Relaxed structures from a DFT study of a free-standing (100) film of 6 cation layers cut from α-PbO2-type (Pbcn) TiO2; indexed on a 4.5 × 5.5 × 4.9 Å cell, with 3 H2O taken up on each face per 27 Å² cell

They can include metastable forms, forms that only their symmetry keeps from distorting, and reference structures, such as a clean host or a free molecule. Many lattices were held, and may come from another functional. Learned potentials proposed many of the starting structures, and made any amorphous part.

A film (12 H, 30 O and 12 Ti atoms), relaxed in r2SCAN+rVV10:
54
Lattice="4.885 0 0 0 5.4975 0 0 0 32.7" pbc="T T F"
H 1.62 0.006 6.981
O 0.726 5.227 7.21
H 0.848 4.395 7.709
H 0.402 0.428 8.681
H 2.165 2.441 9.247
H 4.815 2.866 9.249
O 0.743 3.401 9.286
O 3.119 2.216 9.395
H 3.254 4.133 9.415
O 2.783 4.962 9.608
O 0.359 0.596 9.664
Ti 3.632 0.973 10.638
Ti 1.185 4.545 10.717
O 2.037 0.658 11.696
O 4.482 4.799 11.705
O 4.518 2.079 11.905
O 2.07 3.387 11.907
Ti 1.21 1.779 12.943
Ti 3.658 3.674 12.963
O 2.855 2.085 13.985
O 0.411 3.378 13.99
O 0.407 0.626 14.174
O 2.849 4.837 14.175
Ti 3.674 0.946 15.214
Ti 1.23 4.521 15.216
O 2.061 0.631 16.255
O 4.504 4.835 16.255
O 4.504 2.085 16.44
O 2.061 3.379 16.44
Ti 1.232 1.77 17.481
Ti 3.673 3.693 17.479
O 2.85 2.091 18.521
O 0.407 3.377 18.519
O 0.413 0.632 18.709
O 2.854 4.836 18.705
Ti 1.216 4.539 19.732
Ti 3.653 0.937 19.751
O 2.077 0.636 20.789
O 4.513 4.826 20.788
O 4.48 2.058 20.998
O 2.041 3.414 20.989
Ti 3.629 3.667 21.978
Ti 1.19 1.742 22.056
O 2.803 2.119 23.031
O 0.341 3.25 23.088
O 0.678 0.497 23.295
H 0.813 4.078 23.28
H 4.609 0.273 23.446
O 3.188 4.811 23.41
H 2.375 5.347 23.445
H 2.845 2.287 24.013
H 3.291 3.818 24.986
O 3.167 2.987 25.486
H 4.06 2.711 25.719

A film (12 H, 30 O and 12 Ti atoms), relaxed in r2SCAN+rVV10:
54
Lattice="4.885 0 0 0 5.4975 0 0 0 32.8" pbc="T T F"
H 1.785 0.407 6.997
O 2.702 0.329 7.28
H 2.898 1.157 7.762
H 2.722 5.087 8.763
H 4.598 3.085 9.299
O 3.153 2.088 9.359
H 2.364 2.658 9.363
H 0.79 1.39 9.531
O 0.663 3.288 9.478
O 0.334 0.544 9.69
O 2.791 4.891 9.739
Ti 1.171 4.528 10.731
Ti 3.612 0.946 10.779
O 2.023 0.693 11.784
O 4.458 4.834 11.775
O 4.492 2.102 11.983
O 2.057 3.412 11.982
Ti 1.194 1.814 13.038
Ti 3.635 3.709 13.023
O 2.834 2.112 14.068
O 0.393 3.405 14.063
O 0.388 0.653 14.253
O 2.831 4.863 14.252
Ti 3.654 0.97 15.294
Ti 1.214 4.543 15.292
O 2.042 0.654 16.334
O 4.485 4.858 16.333
O 4.485 2.109 16.52
O 2.042 3.403 16.519
Ti 1.214 1.794 17.562
Ti 3.655 3.717 17.557
O 2.832 2.114 18.601
O 0.389 3.401 18.599
O 0.395 0.655 18.79
O 2.836 4.86 18.785
Ti 3.635 0.96 19.831
Ti 1.198 4.562 19.813
O 2.059 0.659 20.87
O 4.495 4.849 20.868
O 4.462 2.081 21.079
O 2.023 3.437 21.07
Ti 1.172 1.765 22.137
Ti 3.611 3.69 22.059
O 2.784 2.143 23.113
O 0.323 3.273 23.169
O 0.659 0.52 23.376
H 0.794 4.101 23.362
H 4.59 0.297 23.528
O 3.169 4.834 23.491
H 2.357 5.369 23.527
H 2.826 2.311 24.096
H 3.273 3.842 25.069
O 3.149 3.011 25.57
H 4.041 2.736 25.803

A film (12 H, 30 O and 12 Ti atoms), relaxed in r2SCAN+rVV10:
54
Lattice="4.885 0 0 0 5.4975 0 0 0 32.7" pbc="T T F"
H 4.247 4.117 7.013
O 3.912 4.98 7.275
H 4.614 5.356 7.841
H 2.987 4.894 8.653
H 2.329 2.621 9.164
H 4.601 3.043 9.238
O 3.179 2.166 9.303
O 0.673 3.296 9.338
H 0.803 1.348 9.367
O 0.311 0.528 9.536
O 2.767 4.948 9.622
Ti 3.593 0.977 10.649
Ti 1.182 4.517 10.618
O 2.021 0.685 11.653
O 4.476 4.826 11.651
O 4.511 2.099 11.867
O 2.068 3.405 11.868
Ti 1.203 1.81 12.926
Ti 3.652 3.708 12.897
O 2.848 2.103 13.947
O 0.406 3.397 13.946
O 0.399 0.644 14.135
O 2.843 4.857 14.132
Ti 3.663 0.962 15.174
Ti 1.227 4.536 15.175
O 2.053 0.645 16.215
O 4.497 4.848 16.214
O 4.497 2.099 16.402
O 2.054 3.394 16.4
Ti 1.224 1.785 17.445
Ti 3.667 3.708 17.437
O 2.842 2.104 18.483
O 0.4 3.391 18.481
O 0.406 0.645 18.671
O 2.847 4.849 18.667
Ti 3.645 0.95 19.713
Ti 1.21 4.552 19.695
O 2.069 0.648 20.752
O 4.506 4.838 20.75
O 4.473 2.07 20.961
O 2.033 3.426 20.953
Ti 3.622 3.679 21.94
Ti 1.182 1.754 22.02
O 2.795 2.132 22.994
O 0.334 3.261 23.051
H 0.806 4.089 23.245
O 0.671 0.509 23.26
H 4.603 0.285 23.411
O 3.18 4.823 23.373
H 2.368 5.358 23.409
H 2.836 2.299 23.977
H 3.283 3.83 24.951
O 3.157 3 25.452
H 4.049 2.724 25.687
